Simulation summary

Calculations on a Ti atom (in Cl3Ti; bonded to 3 Cl, and to 2 O of the surface) of the adsorbed product of the step TiCl3* → TiCl2* + Cl* (earlier: TiCl4 dissociates at its bond to Cl) on bare, unpassivated (-111) surface of the monoclinic polymorph of HfO2 (surface coverage 0.76 nm⁻²) with r2SCAN+rVV10 (remark: the product may have lower forms) yield a smallest bonded Ti–Cl distance of 2.21 angstrom, a longest Ti–Cl bond length of 2.98 angstrom, a length of the shortest bond from titanium to surface oxygen of 1.78 angstrom, a longest Ti–O(surf) bond length of 1.80 angstrom and a height relative to the topmost heavy atom of the surface before adsorption of 1.2 angstrom.
Calculations on a Si vacancy near the SiO2/4H-SiC(1-100) interface (distance to interface 1: 2.8 Å, within 4H-SiC, site coordination: 4 C) with HSE (remark: one site in one model; one charge is only metastable; this method missed its lab check) yield a thermodynamic transition level ε(-3/-4) relative to the 4H-SiC valence band maximum of 3.52 eV, a -3/-4 defect level measured down from the conduction-band bottom of 4H-SiC of -0.38 eV, an ε(-3/-4) − E_VBM, a-SiO2 of 5.67 eV and a trap level (-3/-4) below EC of a-SiO2 of 1.80 eV.
With PBEsol on HSE06 geometries, we obtain for the Li–vacancy complex (Li(Ga)–V(N)) in wurtzite gallium nitride (charge 0, spin 1/2, about Cs symmetry, nucleus: Ga with 4 N at 1.93 to 1.98 Å, 3.09 Å from the atom with the most spin, mean of 2 alike) (remark: this charge is never the stable one) a ⁶⁹Ga quadrupole coupling constant of 10.5 MHz and a N↑ − N↓ in the atom's Voronoi cell of 0.006 electrons.
With r2SCAN on r2SCAN+rVV10 geometries, we obtain for an O atom (bonded to C; one of 5 alike) of intact adsorbed W(CO)6 on hydroxyl-covered monoclinic ZrO2(-111) with a bridging OH density of 4.5 × 10¹⁴ cm⁻² (surface coverage 0.75 nm⁻²) a Q_Bader of O (ground state) of -1.16 e, a net Bader charge of the core-ionized oxygen atom, core-hole charge included of -0.71 e, an extra electrons in the adsorbate's Bader volumes with the core hole relative to the ground state (overestimate of charge transfer) of 0.08 and a highest minus lowest initial-state O 1s core-level shift (CLS) among like atoms of 0.10 eV.
With r²SCAN, we obtain for a Zn atom (bonded to 4 O; 2.43 Å from the defect) at an O vacancy holding one H (charge -1; as H on metal; the missing O was bonded to 2 In, 1 Ga and 1 Zn; nearest metals In at 1.7 Å, Ga at 2.0 Å, In at 2.4 Å, Zn at 2.7 Å and Zn at 3.4 Å) in low-density amorphous structure of InGaZnO4 at 4.75 grams per cubic centimetre (remark: such values missed their lab check; a learned potential made the glass; it may ionize in a larger cell; metals trap two of the electrons, and in HSE06 such forms are almost never as stable as charge +1) a QCC C_Q for Zn-67 of 25.5 MHz and an electric field gradient asymmetry parameter of 0.70.
Calculations on an O atom (neighbours Ga at 1.80 Å (which has 5 O), Zn at 2.00 Å (5 O), In at 2.12 Å (5 O); 3.04 Å from the defect) at an O vacancy (charge +2; the missing O was bonded to 2 Ga and 1 Zn; nearest metals Ga at 1.9 Å, Zn at 2.1 Å, Ga at 2.6 Å, Ga at 3.2 Å and Zn at 3.3 Å) in amorphous In-Ga-Zn-O (In:Ga:Zn = 1:3:2) (broadening width 1 eV, energies corrected to reproduce the experimental peak in ZnO) with LAK with a full core hole on r2SCAN geometries (remark: such values missed their lab check; a learned potential made the glass) yield an O K-edge XANES onset energy at σ = 0.25 Mb of 531.45 eV, an intensity-weighted mean energy of the O K-edge absorption (528–548 eV) of 538.34 eV, an O K-edge XANES peak energy (peak 1 of 2) of 535.1 eV and an energy of the 2nd of 2 peaks in the O K-edge XANES of 539.3 eV.
With PBEsol ΔSCF on r2SCAN+rVV10 geometries, we obtain for a B atom (in BH3; bonded to 3 H, and to 2 Si of the surface) of reacted BH3 (inserted into a surface Si-Si bond) on Si(100)-(2×1), with one Cl on each dimer atom (coverage 0.85 per nm²) (remark: its lab check passed, but had no case like this; other products may be lower) a B 1s core-level binding energy (CLBE, from the surface's pre-adsorption vacuum level, aligned to one measured peak) of 193.97 eV.
Calculations on an O atom (bonded to 4 In at 2.17 to 2.23 Å) in amorphous In-Ga-Zn oxide (In:Ga:Zn = 10:1:1) (defect-free, quenched sample 7) with HSE06 on r2SCAN geometries (remark: such values missed their lab check; a learned potential made the glass) yield a ¹⁷O C_Q of 2.53 MHz.
Calculations on the Mg–Y complex (Mg(Hf)–Y(Zr)) in ordered Hf0.5Zr0.5O2 [Pc] (-1 charge state, polar o-phase, Hf and Zr ordered on alternate (001) planes) with r²SCAN (remark: such values missed their lab check) yield an initial-state O 1s BE shift vs. pristine bulk (one atom, 3.9 Å from defect center) of -0.55 eV and an initial-state O 1s BE shift vs. pristine bulk (one atom, 4.1 Å from defect center) of -0.27 eV.
With B2GP-PLYP-D3(BJ)//ωB97X-D3(BJ), we obtain for the gas-phase dissociative ionization e⁻ + TeH(OtBu) → TeH⁺ + OtBu + 2 e⁻ (remark: not checked against measurements) a thermodynamic threshold (T = 0 K) of 11.11 eV.
With HSE, we obtain for an Ag interstitial defect (Ag(i)) in α-aluminum fluoride (remark: a lower state may be missing; the carriers may be the host's own; a charge may not be stable; a further charge may be stable; this method missed its lab check) a highest stable charge state of 2 e.
Calculations on the post-reaction complex of the ligand exchange WH(O)F3 + SiH4 → WH2(O)F2 + SiH3F in the gas phase (2S+1 = 1) with ωB97X-D3(BJ) yield an entropy minus the summed entropies of the isolated reactants, all at 1 bar and 298 K of -122.9 J/(mol K) and a net Hirshfeld charge on the first reactant moiety of -0.17 e.
Calculations on the second transition state for Sc–O bond cleavage by aqueous F⁻ in the Sc2O3 cluster model Sc(OH)2(H2O)-OSc(OH)2(H2O) (3 further explicit waters, etchant at 1 mol/L, a path on which the metal first binds the new group; at this point: Sc-O breaks and H transfer) with ωB97M-V/SMD//B3LYP-D4 yield a WBI(Sc–O_leaving) of 0.13, an IAO atomic charge at the Sc centre of 1.38 e and an IAO-derived partial atomic charge on the O being displaced of -0.79 e.
Calculations on polar Pca2₁ HfO2 containing Er on 6.25% of cation sites together with compensating O-site vacancies on 1.56% of O sites ((111)-oriented film at -2% epitaxial strain, biaxial, one Hf30Er2O63 special quasirandom structure, uniform switching through the t-phase) with r2SCAN+rVV10 (remark: 4f levels left out) yield an average volume per cation in the transition-state structure of 33.11 Å³ and a calculated energy band gap (at the transition state) of 4.3 eV.
Calculations on a C atom (bonded to 2 H, O and C; C-O 1.44 Å, C-C 1.51 Å; one of 2 alike) of intact adsorbed Si(OEt)4 on Mo(110) with half a monolayer of O adsorbed at three-fold hollows in a (2×1) pattern (surface coverage 0.89 nm⁻²) with PBEsol ΔSCF on r2SCAN+rVV10 geometries (remark: not checked against measurements; at best metastable, as a reacted form is lower; the hole is probably overscreened in this small cell) yield a core-level C 1s binding-energy shift (relative to C bonded to 2 H, O and C in gaseous Si(OEt)4, after adding the adsorbate-free surface's work function) of -0.05 eV.
Calculations on hydrogen interstitial defect in amorphous In-Sn-Zn oxide of metal composition In:Sn:Zn = 3:1:2 (sample average, EF set to the CBM, μ = ½E(H2)) with HISS (remark: a learned potential made the glass; not checked against measurements) yield a formation energy at the most stable site in charge state +1 of -1.01 eV and a formation energy at the energetically preferred site for net charge -1, taking only the hydride form for the -1 state of 0.69 eV.
Calculations on a Ga atom (bonded to 4 O; 3.27 Å from the defect) at an O vacancy holding one H (charge -1; as H on metal; the missing O was bonded to 3 Ga; nearest metals Ga at 1.6 Å, Ga at 1.9 Å, Ga at 2.1 Å, Ga at 3.2 Å and Ga at 3.4 Å) in Ga2O3 with an amorphous structure with LAK on r2SCAN geometries (remark: such values missed their lab check; a learned potential made the glass; metals trap two of the electrons) yield a C_Q(⁷¹Ga) of 9.4 MHz.
Calculations on the Mg–N complex (Mg(Al)–N(O)) in rhombohedral lanthanum aluminate (lowest-energy configuration for each charge state) with r²SCAN (remark: rough, as the host's stress is far from linear; the supercell may bias an open shell's anisotropy; not checked against measurements) yield a rate of change of the formation energy with equibiaxial tensile strain in (001), charge +3, Fermi level at the top of the valence band of -240 meV/%, a dE_f/dε for uniaxial stress ∥ [100] (ε > 0 in tension, q = +3, EF = E_VBM, min. over orientations) of -176 meV/% and a formation energy change per unit tensile strain under [100] uniaxial stress, highest value over orientations, q = +3, EF at the valence band maximum of 156 meV/%.
With ωB97X-D3(BJ), we obtain for gaseous Sc(OAc)3⁻ (doublet, anion of: tris(acetato)scandium) (remark: the ion is at best metastable) a shortest centre–ligand Sc–O bond distance of 1.978 angstrom, a max. central atom-ligand distance d(Sc-O) of 2.287 angstrom, a θ_min(O–Sc–O) of 59 degrees and a maximum O-Sc-O angle of 161 degrees.
With rev-vdW-DF2, we obtain for atomic S on the Si-terminated hexagonal MoSi2(10-11) surface (1.4 S atoms/nm², most stable site) (remark: this method missed its lab check on pure metals) an adsorption energy Ead of sulfur with μ_S = E(H2S) − E(H2) (gas-phase molecules, Ead < 0 exothermic) of -1.62 eV.
With r2SCAN-D4//ωB97X-D3(BJ), we obtain for the gas-phase dissociative electron attachment e⁻ + S(NEt2)2 → S(NEt2) + NEt2⁻ (remark: not checked against measurements) a thermodynamic threshold (T = 0 K) of 1.07 eV.
With r2SCAN on PBEsol geometries, we obtain for amorphous solid Ru35Ta65 (melt-and-quench method) (remark: a learned potential made the glass) an electronic density of states at the Fermi energy of 0.77 states/(eV atom).
With DD-PBE0 on HSE06 geometries, we obtain for the Al–O complex (Al(La)–O(i)) in hexagonal lanthanum oxide (charge +1, spin 1/2, about C1 symmetry, nucleus: La with 8 O at 2.31 to 2.97 Å, 2.97 Å from the atom with the most spin) (remark: the isotropic part lacks core polarization) a ¹³⁹La isotropic hyperfine coupling constant of -11.4 MHz and an anisotropic HF constant b of ¹³⁹La (defined by A∥ = a + 2b) of -1.78 MHz.
With HSE, we obtain for a defect pair of vanadium on the Si site and a H interstitial defect in 4H-silicon carbide (4H polytype, charge 0, spin 1, on the quasi-cubic site of Si, about Cs symmetry, nucleus: C with 3 Si at 1.84 to 1.85 Å and 1 V at 2.00 Å, 2.0 Å from the atom with the most spin) a ¹³C isotropic hyperfine parameter a_iso of -10.9 MHz, an axial component b of the carbon-13 hyperfine tensor (A∥ = a + 2b) of 1.37 MHz, a N↑ − N↓ in the atom's Voronoi cell of -0.002 electrons, an atomic s spin population ρs (PAW sphere) of -0.003 electrons and an integrated p spin density inside the atomic PAW sphere of -0.014 electrons.
Calculations on the reactant complex of the gas-phase insertion TaH3Cp2 + SiHCl → TaH2(SiH2Cl)Cp2 (2S+1 = 1) with r2SCAN-D4//ωB97X-D3(BJ) (remark: not checked against measurements) yield an enthalpy change from the free reactants at 298 K of -108.2 kJ/mol.
Calculations on the Be–vacancy complex (Be(Al)–V(Al)) in wurtzite aluminum nitride [P6_3mc] (lowest-energy configuration for each charge state) with DD-r2SCAN (remark: the spin is unsure; not checked against measurements) yield a relaxation volume in charge state -1 with the Fermi level at the valence band maximum of 0.2 Å³, an Ω_rel for q = -1 with EF at the conduction-band minimum of -6.8 Å³, a rate of change of the formation energy with equibiaxial tensile strain in (001), charge -1, Fermi level at the top of the valence band of -119 meV/%, a dE_f/dε for uniaxial stress ∥ [100] (ε > 0 in tension, q = -1, EF = E_VBM, min. over orientations) of -60 meV/% and a formation energy change per unit tensile strain under [100] uniaxial stress, highest value over orientations, q = -1, EF at the valence band maximum of -32 meV/%.
With TASK, we obtain for interstitial H near the interface of SiO2 on relaxed Si0.25Ge0.75(001) (8.7 Å from interface 1 on the Si0.25Ge0.75 side, q = +1: bonded to 1 Ge and 1 Si, q = -1: bonded to 1 Si) (remark: one site in one model; shallow levels aren't counted; its depth differs with its charge) a stable charge state q at EF = EV (Si0.25Ge0.75) of 1 e and a charge state with the lowest formation energy for EF at the CBM of Si0.25Ge0.75 of -1 e.
With PBEsol ΔSCF on r2SCAN+rVV10 geometries, we obtain for a C atom (bonded to 3 H and Si; one of 2 alike) of intact adsorbed SiMe2(NMe2)2 on bare Cu(100) (coverage 0.99 per nm²) (remark: not checked against measurements; the hole is probably overscreened in this small cell) a work-function-corrected C 1s BE shift (adsorbate-free surface Φ added) relative to C bonded to 3 H and Si in gas-phase Me2Si(NMe2)2 of -0.17 eV.
Calculations on HI* → H* + I* on Si-terminated Mo5Si3(110) with harmonic transition-state theory on RPBE//rev-vdW-DF2 (remark: the reactant is unbound in this method, so this means little) yield a base-10 logarithm of the forward reaction rate constant in s⁻¹ at 200 °C of 12.0, a base-10 logarithm of the forward reaction rate constant in s⁻¹ at 300 °C of 12.2 and a base-10 logarithm of the forward reaction rate constant in s⁻¹ at 400 °C of 12.3.
With LAK on r2SCAN geometries, we obtain for an O atom (bonded to 1 In, 1 Ga and 1 Zn; 2.99 Å from the defect) at interstitial H (charge +1; as a hydroxyl; nearest metals Ga at 2.4 Å, Zn at 2.5 Å, Ga at 3.1 Å, Ga at 3.2 Å and Ga at 3.3 Å) in amorphous In-Ga-Zn-O (In:Ga:Zn = 1:4:1) (remark: such values missed their lab check; a learned potential made the glass; includes a lasting rearrangement of the glass) a ¹⁷O C_Q of 3.91 MHz.
Calculations on H diffusion along the coincidence interface of Mo(110) with bcc Ta(110) (matched at 9:8 surface cells, rotated by 19.5°, Ta strained by 1.1% and 1.1%) with RPBE (remark: the same calculation in r2SCAN missed its lab check; an idealized interface; the defect probably lies lower away from the interface; an atom of the conductor has entered the other material) yield a relative stability of the H interstitial (energy above the lowest-energy H state there) of 0.00 eV.
Calculations on water attack facilitated by H2SO4(aq) on the SiN_x model cluster Si(NHSiH3)2F-NHSiH3 with rupture of the Si–N bond (extra explicit H2O: 3, etchant: 1 mol/L, preassociated, mechanism: associative) with r2SCAN-D4/SMD//B3LYP-D4 (remark: this method missed its lab check; the change with temperature is unreliable; another of the molecules may react from a side branch more easily; ωB97M-V's Si-N barriers are far below those from measured etch rates) yield a per-bond log10 TST rate (rate in s⁻¹) for 1 M preassociated etchant at T = 80 °C of 5.9 and a per-bond log10 TST rate (rate in s⁻¹) for 1 M preassociated etchant at T = 160 °C of 5.4.